Calculated properties

crystal; symmetry; functional; remark; cell volume per atom [A^3/atom]
Mn2RuNbO6; R3; PBEsol; not the ground state; 10.8